DFT results

## C12H14N2O2Te4 (#14)
r2SCAN+D3(BJ) results
average electron effective mass: 2.45 m0

## YTaO4 (Cmc21), +3% uniaxial strain along [001]
PBEsol results
average electron effective mass: 1.53 m0

## delafossite CuScO2 (#166), (0001) in-plane biaxial strain of +3%
AM05 results
average electron effective mass: 0.75 m0

## Ti2ZrPb3O9 (#6), +2.4% [001] uniaxial strain, lateral dimensions fixed
r²SCAN results
remark: doubtful
average electron effective mass: 1.61 m0

## Ba6As3P (#8)
LDA results
remark: doubtful
average electron effective mass: 0.47 m0

## C4O2S4 (#14), at 0.5 GPa
r2SCAN+D3(BJ) results
average electron effective mass: 2.58 m0

## Li2MgCdBi2 (P-4m2)
HSE06 results
average electron effective mass: 0.02 m0

## C6Al2Cl10N2S4 (#2)
BEEF-vdW results
remark: doubtful
average electron effective mass: 2.19 m0